DFT results

Ga dangling bond (backed by three N) with added H near the interface of Al2O3 on Al0.25Ga0.75N(0001), 0.8 Å from the Al2O3/Ga-face Al0.25Ga0.75N(0001) interface (interface 1), on the Al0.25Ga0.75N side by r2SCAN (remark: one site in one model; a lower structure may be missing; not checked against measurements) -> binding energy (positive if bound) relative to a free H atom (charge 0 before and after) 3.26 eV, binding energy (positive if bound) relative to a free H atom (Fermi level at mid-gap of Al0.25Ga0.75N) 2.40 eV, binding energy (positive if bound) relative to a free H atom (Fermi level at the CBM of Al0.25Ga0.75N) 3.18 eV
substitutional Br impurity at a lattice site 3.0 Å beneath the (100) surface of Mo by rev-vdW-DF2 -> height of Br above the clean surface's top atoms -3.25 Å, displacement of Br from the lattice site 0.23 Å, distance from Br to the nearest Mo 2.61 Å, Bader charge of Br -0.62 e, largest displacement of a host atom 0.37 Å
Ir on Nb's site in amorphous NbN, mean over sites by PBEsol on r2SCAN geometries (remark: not checked against measurements; a learned potential made the glass; some hops differ from the host atom's; some hops end in hardly any well; some hops don't start from their lowest state; sites were chosen for an easy hop of the host's atom) -> activation energy of the vacancy hop relative to Nb's own (barrier difference less binding) -0.23 eV
monoclinic hafnium dioxide [P2_1/c, No. 14], Au replacing Hf by DD-RSH-CAM -> distance from the Au atom to its nearest neighbour, O (charge -3) 1.98 Å, displacement of the Au atom from the lattice site (charge -3) 1.19 Å
intermediate in the aqueous cleavage of the Si-O bond of Si(OH)2-O in the ring Si(OH)2O(Si(OH)2O)2 (a cluster model of strained SiO2) by OH⁻, 3 further explicit waters, etchant at 1 mol/L, associative path; at this point: adduct by ωB97M-V/SMD//B3LYP-D4 -> Si-O Wiberg bond order (bond to the leaving group) 0.53, intrinsic atomic orbital charge on the central Si 1.87 e, intrinsic atomic orbital charge on the leaving O -1.04 e
gas-phase reaction InH3 + HF → InH2F + H2 by transition-state theory on ωB97M-V//PBE0-D3(BJ) (remark: not checked against measurements; the barrier from the reactants' complex may be much higher) -> log10 of the rate per molecule in s⁻¹ under 100 Pa of the co-reactant (200 °C) 2.3, log10 of the rate per molecule in s⁻¹ under 100 Pa of the co-reactant (300 °C) 2.6, log10 of the rate per molecule in s⁻¹ under 100 Pa of the co-reactant (400 °C) 2.8
iridium [Fm-3m, No. 225], substitutional Nb (Ir site) at the 1/2⟨110⟩ dislocation of 60° character, b = 1/2⟨110⟩, ξ ∥ ⟨110⟩, (111) glide plane, defect repeated periodically every 8.1 Å along the line by PBEsol -> distance from Nb to its nearest atom (in the bulk) 2.68 Å, Löwdin charge of Nb (in the bulk) 0.11 e
gas-phase dissociation SeH(OMe)⁺ → SeH + OCH3⁺ (rearranged) by ωB97M-V//ωB97X-D3(BJ) (remark: not checked against measurements) -> dissociation energy at 0 K 0.56 eV
zinc blende GaN with Ca on 25% of the cation sites and Ti on 25% of the cation sites, stress-free, one quasi-random Ga24Ca12Ti12N48 cell by PBEsol (remark: the same calculation in HSE06 missed its lab check) -> calculated band gap (counting any defect levels) 1.06 eV
isolated neutral Li–Ba atom pair, lowest-energy electronic state found by scalar-relativistic r2SCAN -> energy of the next electron configuration found above the lowest (2.2 Å apart) 0.36 eV, energy of the next electron configuration found above the lowest (2.4 Å apart) 0.14 eV, energy of the next electron configuration found above the lowest (2.6 Å apart) 0.07 eV, energy of the next electron configuration found above the lowest (2.8 Å apart) 0.20 eV, energy of the next electron configuration found above the lowest (3 Å apart) 0.02 eV
one V atom on free-standing monolayer InSe with one Se vacancy in the upper face, where it lands from above by r2SCAN+rVV10 (remark: this method missed its lab check) -> height above the sheet's mid-plane 2.92 Å
isolated F adatom on an unsupported 1T-SnS2 monolayer by r2SCAN+rVV10 with spin–orbit coupling (remark: the same atoms are lower as another defect; one charge is never the lowest in HSE06 (negative U); such values missed their lab check) -> transition level above valence band (+1/0) 1.00 eV, transition level below conduction band (+1/0) 0.95 eV, transition level relative to the vacuum level (+1/0) -6.11 eV, transition level above valence band (0/-1) 1.10 eV, transition level below conduction band (0/-1) 0.86 eV, transition level relative to the vacuum level (0/-1) -6.01 eV
reaction RhCp(CO)* → Rh(CO)* + (Cp)* on Al/Rh-terminated RhAl(110) by RPBE//rev-vdW-DF2 -> activation barrier from the adsorbed reactant 1.07 eV
wurtzite GaN with 33.3% La on the cation sublattice, (0001) epitaxial film, +3% biaxial strain, alloy modeled by one Ga32La16N48 SQS by r2SCAN (remark: the same calculation in HSE06 missed its lab check) -> calculated band gap (counting any defect levels) 1.52 eV
gaseous FeI2(CO)4, name: tetracarbonyldiiodoiron by ωB97X-D3(BJ) -> Hirshfeld charge on the Fe atom -0.06 e, Hirshfeld charge on each I atom -0.17 e, Hirshfeld charge on each carbonyl ligand 0.10 e
(OH + H)/Si(100)-(2×1) at one pair per dimer with all OH along the same edge of the row, reaction O-H* + SiH3(NiPr2) → O-SiH3* + HNiPr2 (first ligand exchange), 1.18 nm² supercell by HSE06-D3(BJ)//r2SCAN+rVV10 with a CCSD(T) cluster correction (remark: not checked against measurements) -> adsorption energy before reaction (negative if bound) -0.70 eV, reaction energy (from the separated reactants to the separated products) -0.84 eV, reaction energy (from the separated reactants to the adsorbed products, before desorption) -1.21 eV, desorption energy of the gaseous product 0.37 eV
molybdenum monophosphide [P-6m2, No. 187], freestanding nanowire (growth direction [10-10], diameter 0.44 nm), 6 atoms per unit cell, composition Mo3P3, T = 300 K, transport along the wire axis by PBEsol on rescaled r2SCAN geometries (remark: not checked against measurements; partly reconstructed from the ideal cut; very sensitive to the Fermi level) -> ballistic conductance (Fermi level shifted by -0.2 eV) 0.824 G₀, ballistic conductance (Fermi level shifted by -0.1 eV) 0.996 G₀, ballistic conductance (Fermi level shifted by +0.1 eV) 2.03 G₀, ballistic conductance (Fermi level shifted by +0.2 eV) 2.09 G₀
gaseous PCl2(NCO), name: dichloro(isocyanato)phosphine by ωB97M-V//ωB97X-D3(BJ) -> Cl 3p share of the orbital emptied by vertical ionization 32 %, P 3p share of the orbital emptied by vertical ionization 27 %, P 3s share of the orbital emptied by vertical ionization 18 %, N 2p share of the orbital emptied by vertical ionization 14 %, O 2p share of the orbital emptied by vertical ionization 6 %, root-mean-square radius of the orbital emptied by vertical ionization 2.0 Å
gaseous TaF⁻, quartet, anion of: tantalum monofluoride by ωB97X-D3(BJ) -> Ta-F distance 1.929 Å
freestanding 4-cation-layer (001) slab cleaved from bulk C2/m β-Ga2O3, Miller indices referred to a 12.2 × 3.0 × 5.8 Å cell, clean surface by r2SCAN+rVV10 (remark: not checked against measurements; it may have no barrier to the lower form; only metastable; the k-mesh can miss a band edge) -> electron affinity (from the bulk band edge, face with the higher vacuum level) 6.54 eV, electron affinity (from the bulk band edge, face with the lower vacuum level) 5.12 eV
fluorine-passivated wurtzite ZnO(10-10) with 11.9 fluorine atoms per nm², ligand transfer F* + B(CH3)3 → CH3* + BF(CH3)2, which hands CH3 to a top Zn atom (originally bonded to 4 F and 1 O), 1.34 nm² surface cell by rev-vdW-DF2//r2SCAN+rVV10 (remark: not checked against measurements; the surface is metastable, as it has a lower form) -> adsorption energy before reaction (negative if bound) -0.33 eV, reaction energy (from the separated reactants to the separated products) -0.12 eV, reaction energy (from the separated reactants to the adsorbed products, before desorption) -0.52 eV, desorption energy of the gaseous product 0.40 eV, reaction energy (from the separated reactants to the separated products, in the surface's lowest form found) -0.30 eV
pseudomorphic Ag/θ-TaN(0001) with a clean, Ta-terminated substrate, 2 ML by r2SCAN+rVV10 (remark: the slab's magnetism may be an artefact) -> work function 4.08 eV, shortest distance from the first layer to substrate Ta 2.89 Å, Bader charge per atom of the first layer -0.26 e, magnitude of the top layer's Hirshfeld spin moment per atom 0.00 μB, top layer's d-band centre relative to the Fermi level -4.50 eV
fluorinated bixbyite In2O3(111), with 3.4 F per nm², reaction InBr2* + F* + SiBr4(g) → InBr3* + SiFBr3(g) at a top In atom (originally bonded to 3 O and 3 F), 1.78 nm² cell by r2SCAN+rVV10 (remark: not checked against measurements; a state may be metastable) -> reaction energy of the ligand's uptake -0.94 eV
antiparallel bilayer of GaS on H-MoTe2 in AbA BaaB stacking, sites labeled bottom to top, uppercase for anions and lowercase for cations, strained to the same lattice parameter by HSE06-D3(BJ) on r2SCAN+rVV10 geometries (remark: not checked against measurements) -> electrostatic potential step (vacuum above minus below) 28.2 mV